{"formula": "Cu3Au-type Mn3Ge", "case": "-2.4% uniaxial strain along [001]", "xc": "SCAN+rVV10", "net magnetic moment μ [μ_B/atom]": 1.76, "measured": "unstrained Mn3Ge (D0_22, I4/mmm): saturation moment per atom 0.23 μB (298 K, composition Mn3.4Ge)"}
{"formula": "MnCo4InGa2", "sg": "Pmmm", "xc": "DFT-LDA", "net magnetic moment μ [μ_B/atom]": 0.62}